First-principles data

When SnNa2BeS4 in #82 is calculated with DFT-PBEsol, the hole mass (harmonic mean over directions) is 0.628 m_e, the shear modulus (Hill average) is 12.32 GPa, the Young's modulus (Hill average) is 33.15 GPa, the elastic constant C11 is 78.40 GPa and the elastic constant C12 is 28.49 GPa.
When ordered Mg0.25Hg0.25Zn0.5S in #160 is calculated with DFT (r2SCAN), the hole mass (harmonic mean over directions) is 0.546 m_e.
When Y2Mg3O6 in #160 is calculated with DFT (LDA) (remark: doubtful), the hole mass (harmonic mean over directions) is 2.401 m_e.
When ordered In0.2Ga0.4Al0.4P in #119 is calculated with TASK, the hole mass (harmonic mean over directions) is 0.334 m_e.
When PtHfLi4O6 in #5 is calculated with hybrid DFT (HSE06) (remark: doubtful), the hole mass (harmonic mean over directions) is 2.664 m_e.
We ran optPBE-vdW on BiRuTiLi in #216 and found that its hole mass (harmonic mean over directions) is 0.769 m_e, its shear modulus (Hill average) is 37.76 GPa, its Young's modulus (Hill average) is 102.4 GPa, its elastic constant C11 is 157.3 GPa and its elastic constant C12 is 99.01 GPa.
We ran DFT (LDA) on Rb4SeTe in R-3m (remark: doubtful) and found that its hole mass (harmonic mean over directions) is 2.345 m_e.
When VZnAgS3O in #1 is calculated with BLYP (remark: doubtful), the hole mass (harmonic mean over directions) is 1.025 m_e.
When InBiO2S in #99 is calculated with DFT (LDA) (remark: doubtful), the hole mass (harmonic mean over directions) is 0.832 m_e.
When Cu2Ba2O3 in #12 is calculated with r2SCAN+D4 (remark: doubtful), the hole mass (harmonic mean over directions) is 3.941 m_e.
We ran mBEEF on Mg3HfTi2Ir3Al3 in Imm2 (remark: doubtful) and found that its hole mass (harmonic mean over directions) is 0.727 m_e.
When CsKS in P42/mmc is calculated with SG4, the hole mass (harmonic mean over directions) is 1.856 m_e, the shear modulus (Hill average) is 5.35 GPa, the Young's modulus (Hill average) is 14.47 GPa, the elastic constant C11 is 25.47 GPa and the elastic constant C12 is 14.30 GPa.